First-principles data

Within HSE06 hybrid DFT, orthorhombic Ag1 Au5 in Cmmm (uniaxially strained by +0.5% along [010]) is found to have a N(E) within ~0.2 eV of EF of 0.224 states/eV per atom.
rhombohedral B2 O6 Sn1 Ti1 in R-3 was studied in rev-vdW-DF2 (remark: doubtful), where its conduction-band effective mass equals 1.95 m₀.
monoclinic Al2 As4 Sr3 in C2/c was studied in DFT (PBEsol), where its frequency of the highest optical mode at Γ in the computed cell equals 343.8 1/cm.
tetragonal Al2 S1 Si1 in I-42d was studied in DFT (PBEsol), where its B0 equals 69 GPa.